Simulation summary

* cubic disodium oxide (Na2O) in No. 224: DFT-PBEsol C11 27.71 GPa, C12 32.20 GPa, C44 14.31 GPa
* trigonal Sr3GeSe in No. 156: MACE-MPA-0 (machine-learned potential) C11 41.05 GPa, C12 28.33 GPa, C13 5.50 GPa, C33 22.90 GPa, C44 -35.19 GPa